Computed values

orthorhombic strontium zinc germanide (Sr3Zn4Ge4) (Immm), (015) facet by r2SCAN meta-GGA => γ_surf 0.85 J/m^2
orthorhombic intermetallic SrPtZn (Cmcm), (001) facet by r2SCAN meta-GGA => γ_surf 0.68 J/m^2